* gamma-cadmium hydroxide, free carriers (electrons): HSE06 + spin-orbit coupling highest power factor normalised by the relaxation time at room temperature 2.4 ×10¹⁰ W/(m K² s), highest power factor normalised by the relaxation time at 600 K 6.8 ×10¹⁰ W/(m K² s), highest power factor normalised by the relaxation time at 900 K 12 ×10¹⁰ W/(m K² s)
* Cu2MgGeTe4 (No. 121), free carriers (electrons): r²SCAN + spin-orbit coupling (remark: The undoped crystal's own electrons and holes change the coefficient by 10 μV/K or more up to 10¹⁸ per cm³ at 300 K, up to 10¹⁹ at 600 K and up to 10²⁰ at 900 K, and the second set's often at heavier doping and lower temperature too. Those values hang on the gap, and on giving electrons and holes the same relaxation time. r2SCAN usually makes a gap too narrow. HSE06 gives these bands a gap of 0.71 eV) highest power factor normalised by the relaxation time at room temperature 5.0 ×10¹⁰ W/(m K² s), highest power factor normalised by the relaxation time at 600 K 13 ×10¹⁰ W/(m K² s), highest power factor normalised by the relaxation time at 900 K 23 ×10¹⁰ W/(m K² s)